NH<sub>2</sub> on the siloxane-terminated α-quartz SiO<sub>2</sub>(0001) surface, coverage 0.70 per nm², intact by ωB97M-V//r2SCAN+rVV10 (remark: not checked against measurements) -> adsorption energy, negative when adsorption is favourable -0.16 eV